Q: What does DFT (PBEsol) give for perovskite BaZrO3 with 1 C for Zr in 8 formula units (stress-free, space group Cm, pseudocubic axes a ≤ b ≤ c) (remark: the same calculation in PBEsol on the r2SCAN+rVV10 structure missed its lab check)?
A: The optical relative permittivity parallel to a is 4.62, the high-frequency dielectric constant along b is 4.65 and the electronic (ion-clamped) permittivity along c is 4.65.

Task: estimate the PBEsol on r²SCAN+rVV10 geometries result for BaTiO3 perovskite, 4 Ba replaced by K and 4 Ti replaced by Nb, 8 formula units (one SQS realization, cell and ions fully relaxed at 0 GPa, Cc, axes apc ≤ bpc ≤ cpc) (remark: this method missed its lab check).
Answer: optical relative permittivity parallel to a 5.80, high-frequency dielectric constant along b 5.75 and electronic (ion-clamped) permittivity along c 5.75

Q: What does PBEsol on r²SCAN+rVV10 geometries give for rutile-type TiO2 with 1 In and 1 Ta substituted on the Ti sublattice per 16-formula-unit cell (lowest-energy config. found, stress = 0, SG Cm, ideal rutile axes, a ≤ b) (remark: this method missed its lab check; the rutile cell can't hold a distortion that may lower it)?
A: The optical relative permittivity parallel to a is 6.97, the high-frequency dielectric constant along b is 6.97 and the electronic (ion-clamped) permittivity along c is 8.25.

Task: estimate the DFT (PBEsol) result for perovskite BaZrO3 with 1 Zn for Ba in 8 formula units (stress-free, space group P1, pseudocubic axes a ≤ b ≤ c) (remark: the same calculation in PBEsol on the r2SCAN+rVV10 structure missed its lab check).
Answer: optical relative permittivity parallel to a 4.95, high-frequency dielectric constant along b 4.86 and electronic (ion-clamped) permittivity along c 4.90